We ran HSE06 hybrid DFT on an As substitutional on Hf in monoclinic hafnium dioxide (P2₁/c) (defect charge of -1) and found that its distance between As and its 2 nearest O neighbours is 1.83 Å, its radial force constant k_r between As and each of its 2 nearest O neighbours is 11.0 eV/Å², its As–O distance (3rd nearest O atom) is 1.87 Å, its As–O bond-stretching force constant k (3rd closest O atom) is 9.5 eV/Å², its 4th shortest As–O interatomic distance is 2.55 Å and its As–O stretching force constant for the 4th nearest O atom is -1.0 eV/Å².

We ran r2SCAN meta-GGA on interstitial As in cubic indium sesquioxide (defect charge of +3) and found that its distance between As and its 3 nearest O neighbours is 1.81 Å and its d(As–O) for the 4th–6th nearest O atoms is 2.67 Å.